Au2In (Cmc2_1) | DFT-PBEsol | bulk modulus: 102 GPa
CaOs2Al3 (P4/mmm) | SevenNet-0 (machine-learned potential) | bulk modulus: 131 GPa
AlAs2In3Sb2 (Fmm2) | DFT-PBEsol | bulk modulus: 51 GPa
NiPdV4 (Cmmm) | SevenNet-l3i5 (machine-learned potential) | bulk modulus: 183 GPa
CdPd7 (Fm-3m) | DFT-PBEsol | bulk modulus: 186 GPa
AlGa3N2Sb2 (R3m) | DFT-PBEsol | bulk modulus: 58 GPa
Al7PAs4Sb2 (R3m) | PET-MAD-S 1.6 (machine-learned potential) | bulk modulus: 63 GPa
Al2Au3Mg4Pd (C2) | MACE-MPA-0 (machine-learned potential) | bulk modulus: 81 GPa
AgAu2Ru (I-4m2) | SevenNet-0 (machine-learned potential) (remark: doubtful: it relaxed to a cell whose proportions differ from the given one's by over 8%) | bulk modulus: 137 GPa
AuInPdTi (F-43m) | PET-OMat-S (machine-learned potential) | bulk modulus: 129 GPa
La2PdRh (Amm2) | PET-OMat-S (machine-learned potential) | bulk modulus: 69 GPa
LaPdSb (F-43m) | DFT-PBEsol | bulk modulus: 88 GPa
C2Si5Sn (Amm2) | PET-OMAD-S (machine-learned potential) | bulk modulus: 104 GPa
C3HfVW (P-3m1) | DFT-PBEsol | bulk modulus: 315 GPa
Cu2GeSe3 (copper germanium selenide) (Cmc2_1) | DFT-PBEsol | bulk modulus: 70 GPa
GeSSc2 (R-3m) | PET-OMAD-S (machine-learned potential) | bulk modulus: 85 GPa
Cd2P3SbSn2 (C2) | PET-OMAD-S (machine-learned potential) | bulk modulus: 56 GPa
OSiSr3 (Imma) | MACE-MPA-0+D3(BJ) (machine-learned potential) | bulk modulus: 56 GPa
Ag3Al2GaSe6 (P31m) | DFT-PBEsol | bulk modulus: 71 GPa
AlIn4P4Sb (P1) | HISS | bulk modulus: 73 GPa
MoNb2Ru (Pmmm) | DFT-r2SCAN | bulk modulus: 236 GPa
In4Se3S (Pm) | rVV10 | bulk modulus: 28 GPa
B6HfV2 (P6/mmm) | DFT-HSE06 | bulk modulus: 286 GPa
N2Nb4SSn (P-6m2) | DFT-PBEsol | bulk modulus: 185 GPa